Computed values

## neutral complex [Cu(C5H7O2)2(H2O)2] in water, octahedral, doublet, ligand bound by 4 carbonyl O; ligand, in any protonation state: acetylacetonate
B3LYP-D4/C-PCM with no outer waters results
Cu–O (ligand carbonyl) bond distance: 1.966 Å
Cu–O(H2O) bond length: 2.551 Å